Q: What does HSE06 hybrid DFT give for cobalt replacing zirconium in monoclinic ZrO2 (space group P21/c) (charge -1, spin 2, about C1 symmetry, nucleus: O with 3 Zr at 2.12 to 2.25 Å and 1 Co at 2.30 Å, 2.3 Å from the atom with the most spin)?
A: The isotropic ¹⁷O hyperfine coupling a is -7.27 MHz, the axial ¹⁷O hyperfine coupling b (A∥ = a + 2b) is -2.48 MHz, the quadrupole coupling eQVzz/h of ¹⁷O is -1.05 MHz, the field-gradient asymmetry η is 0.72, the net spin on the atom (in its Voronoi cell) is 0.048 electrons and the net s spin on the atom (in its PAW sphere) is 0.004 electrons.